With HSE06 + Boltzmann transport with a constant mean free path, we obtain for Nb5Si3 (I4/mcm) (r2SCAN structure) (remark: the same calculation in r2SCAN missed its lab check) an apparent carrier density from the size of the mean Hall coefficient at 295 K of 1.20 ×10²² cm⁻³ and a Hall mobility at 295 K per nm of mean free path of 2.96 cm²/(V s).
With PBEsol + non-self-consistent spin-orbit coupling on rescaled r2SCAN geometries, we obtain for cubic Ir (Fm-3m, no. 225) (remark: not checked against measurements) a bulk ballistic conductance per area at 300 K (along [100]) of 1.95 ×10¹⁵ S/m².
With r2SCAN+rVV10, we obtain for a surface O atom (bonded to 2 H and Hf; donating an H bond to O; 1.0 Å below the adsorbate-free surface's top heavy atom) beside reacted HF (split into F (on Hf) and H (on O)) on a-HfO2 functionalized with OH at 6.7 groups/nm² (areal coverage of 0.84 per square nanometer) (remark: one small patch, and a learned potential made the glass; other products may be lower) a shortest bond length O-H of 0.96 Å, a longest bond length O-H of 1.00 Å, a bond length O-Hf of 2.32 Å and a hydrogen-bond length from H to its acceptor (donated to O) of 1.70 Å.
With PBEsol ΔSCF on r2SCAN+rVV10 geometries, we obtain for a surface Ru atom (bonded to H and 9 Ru; level with the adsorbate-free surface's top heavy atom; one of 2 alike) beside reacted B2H6 (split into B2H5 (on Ru) and H (on Ru)) on adsorbate-free Ru (0001) facet (areal coverage of 0.99 per square nanometer) (remark: its lab check passed, but had no case like this; other products may be lower) a core-level Ru 3d5/2 binding energy (from the Fermi level, calibrated to one measured line) of 279.64 eV and a core-level Ru 3d5/2 binding-energy shift (relative to the substrate's own line) of -0.35 eV.
Calculations on the electron-attachment-induced fragmentation of vapor-phase AsOI2 into AsOI⁻ and neutral I with PBE0-D3(BJ)//ωB97X-D3(BJ) (remark: not checked against measurements) yield a thermochemical threshold energy at 0 K of -1.37 eV.
Calculations on N on O's site next to interstitial H in HfSiO4 (I41/amd) (charge 0, atom: Hf with 7 O at 2.09 to 2.31 Å, 1 N at 2.17 Å and 1 H at 2.40 Å, 2.2 Å from the defect) with HSE06 ΔSCF on r2SCAN geometries (remark: such values missed their lab check, which had only other elements; the frozen core may make Hf's shifts 10 to 20% too large) yield a core-level Hf 4f binding-energy shift (relative to the perfect crystal) of -0.22 eV.
With LAK on r2SCAN geometries, we obtain for a Ga atom (bonded to 5 O; 3.31 Å from the defect) at an O vacancy (charge 0; the missing O was bonded to 3 In and 1 Ga; nearest metals In at 1.7 Å, In at 2.0 Å, Ga at 2.2 Å, In at 2.7 Å and Ga at 3.3 Å) in amorphous oxide of In and Ga in the atomic ratio 2:1 (remark: such values missed their lab check; a learned potential made the glass; includes a lasting rearrangement of the glass; the sign means little, as η is near 1) a quadrupole coupling C_Q of ⁷¹Ga of 15.7 MHz.
Calculations on tetragonal SnO2 (P42/mnm) with 6.25% of the Sn atoms replaced by Zr (1.7×10²¹ cm⁻³) (periodic array of neutral dopants, at the undoped r2SCAN lattice, site symmetry mmm) with r2SCAN meta-GGA (remark: not checked against measurements) yield a mean nearest-neighbor distance of Zr of 2.090 Å, a shortest nearest-neighbor distance of Zr of 2.087 Å, a longest nearest-neighbor distance of Zr of 2.092 Å, a displacement of Zr from the lattice site of 0.00 Å and a mean nearest-neighbor distance of the replaced atom in the undoped host of 2.064 Å.
Calculations on (Sc, Ta)-codoped t-Hf0.5Zr0.5O2 (P42/nmc) with dopants on 6.25% and 6.25% of cation sites, respectively (stress-free, Hf14Zr14Sc2Ta2O64 SQS supercell, one configuration) with HSE06 on r2SCAN+rVV10 geometries (remark: not checked against measurements) yield a calculated band gap (counting any defect levels) of 5.54 eV.
Calculations on GaN (wurtzite), Zn content 33.3% and Ta content 16.7% of cation sites (no applied stress, one SQS realization with cell contents Ga24Zn16Ta8N48, uniformly poled (one domain)) with DFT (PBEsol) (remark: not checked against measurements) yield a piezoelectric constant e33 of 1.41 C/m², a piezoelectric constant e31 of -0.43 C/m², a piezoelectric constant e15 of -0.17 C/m² and a piezoelectric constant e31,f of a clamped film of -1.03 C/m².
Calculations on the O–H complex (O(i)–H(i)) in α-quartz SiO2 (C1 geometry, q = +1) with r2SCAN meta-GGA yield a distance H···O (to the nearest acceptor that the defect's H faces) of 1.631 Å, a bond length O-H (at the defect) of 1.001 Å and a net spin moment of 0 μB.
Calculations on hexagonal Pt2Si3 (P63/mmc, no. 194) (r2SCAN-relaxed structure) with r2SCAN + Boltzmann transport with a constant mean free path (remark: this method missed its lab check) yield an ordinary weak-field Hall coefficient at 295 K (negative if electron-like) (field along a) of 2.39 ×10⁻¹⁰ m³/C, an ordinary weak-field Hall coefficient at 295 K (negative if electron-like) (field along c) of 0.290 ×10⁻¹⁰ m³/C and an ordinary weak-field Hall coefficient at 295 K (negative if electron-like) (averaged over directions) of 1.69 ×10⁻¹⁰ m³/C.
Calculations on a neutral Sn atom on Si's site in adsorbate-free Sb-terminated Si(001) surface with 2×1 periodicity (cell cross-section 2.36 nm² parallel to the surface) with ωB97M-V//r2SCAN+rVV10 (remark: r2SCAN+rVV10 missed its lab check; includes a rearrangement of the surface) yield a segregation energy from the ninth atomic layer to the third atomic layer (under a dimer row) (negative if favourable) of 0.19 eV.
Calculations on SiH3 adsorbate on a fluorinated α-Al2O3(0001) slab, 15.3 bridging F atoms/nm² (0.73 intact molecules per nm²) with r2SCAN+rVV10 yield a deformation energy of the surface of 0.00 eV, a deformation energy of the adsorbate of 0.00 eV, an interaction energy of the deformed adsorbate and surface of -0.15 eV, a nonlocal dispersion term of the adsorption energy of -0.11 eV, a zero-point energy change on adsorption of 0.03 eV and a highest harmonic wavenumber of the adsorbate of 2235 cm-1.
With PBE0-D3(BJ), we obtain for the gas-phase reaction Zr(OMe)4 + H2O → Zr(OH)(OMe)3 + MeOH a magnitude of the transition state's imaginary frequency of 771 cm-1, a O-H distance in the transition state (breaking bond) of 1.214 Å, a Zr-O distance in the transition state (breaking bond) of 2.187 Å, a O-H distance in the transition state (forming bond) of 1.184 Å and a Zr-O distance in the transition state (forming bond) of 2.224 Å.
With PBE0-D3(BJ), we obtain for the gas-phase reaction S(NEt2)2 → S(NEt2) + NEt2 (remark: not checked against measurements) a bond dissociation enthalpy at 298 K of 182.7 kJ/mol and a reaction entropy at 298 K and 1 bar of 200 J/(mol K).